DFT results

| formula | symmetry | case | functional | remark | result |
|---|---|---|---|---|---|
| tetragonal Sr₂Zr₂Sb₂OF₂ | #139 | neutral Fᵢ, 36-atom cell | r²SCAN | - | max. displacement of host atoms 0.510 Å |
| rhombohedral Sc₃Pd₄Ag | #166 | neutral V_Pd (next to 3 Ag, 6 Pd and 5 Sc), 32-atom cell, from the pure elements | PBEsol | doubtful | ΔEf 1.44 eV |